Calculated properties

Crystal, Symmetry, Case, Functional, Remark, Result
AlGa2P2Sb, Imm2, -, DFT-PBEsol, -, mean atomic volume 22.8 Å^3/atom
RbBrF2, R-3m, -, DFT-PBEsol, without LO-TO splitting, highest optical phonon frequency at Γ 457 cm⁻¹
CuNiSn4 intermetallic, R-3m, -, PET-OMat-S (machine-learned potential), -, mean atomic volume 21.8 Å^3/atom
LaPdCuZn intermetallic, R3m, "-3.6% biaxial strain in the (11-20) plane, other dimensions held", PET-OMat-S (machine-learned potential), -, strain energy 28.11 meV/atom; mean in-plane stress (negative in compression) -6.754 GPa
HfVPd2Si4 (hafnium vanadium palladium silicide), P4/mmm, -, DFT-HSE06, -, electronic density of states near the Fermi level (within about 0.2 eV) 0.394 states/eV per atom; elastic tensor component C11 192.5 GPa; elastic tensor component C12 156.8 GPa; elastic tensor component C13 144.4 GPa; elastic tensor component C33 202.1 GPa; elastic tensor component C44 -20.03 GPa
ordered Ge0.75Si0.25, Pmma, -, SOGGA11, -, ΔEf 0.02 eV per atom
Sr2RuGa intermetallic, R3m, "+1.5% biaxial strain in the (0001) plane, other dimensions held", DFT-PBEsol, -, lowest zone-center optical phonon frequency (negative if imaginary) 73.40 cm⁻¹
Al8Ga intermetallic, I4/mmm, -, DFT-PBEsol, -, lowest zone-center optical phonon frequency (negative if imaginary) 104.5 cm⁻¹
ZrAu4 intermetallic, I4/m, -, DFT-r2SCAN, -, cell length a 6.605 Å; c 4.133 Å; mass per unit volume 16.19 g/cm³; nearest-neighbor distance averaged over all atoms 2.895 Å; mean bond length at the Zr site for 12-fold coordination 2.932 Å
YTlSnI6 (yttrium thallium tin iodide), P312, on the lattice of YTlGeI6, BLYP, -, theoretical direct band gap 2.838 eV
CaGd2InS (calcium gadolinium indium sulfide), P4/mmm, -, SevenNet-0 (machine-learned potential), not the ground state, lowest zone-center optical phonon frequency (negative if imaginary) 42.31 cm⁻¹
CSi9, R3m, -, DFT-PBEsol, -, lowest zone-center optical phonon frequency (negative if imaginary) 79.58 cm⁻¹